DFT results

Q: What does r2SCAN give for Cd2HgBe2Te5 (R3m)?
A: The conduction-band effective mass is 0.12 m₀.

Task: estimate the TASK result for Tl2PdHgCl6 (C2/m) (remark: doubtful).
Answer: conduction-band effective mass 1.89 m₀

Task: estimate the PBEsol result for Cl1 O2 Rb1 (C2/c).
Answer: conduction-band effective mass 2.36 m₀

Task: estimate the HSE06 result for chalcopyrite ZnGeSb2.
Answer: conduction-band effective mass 0.03 m₀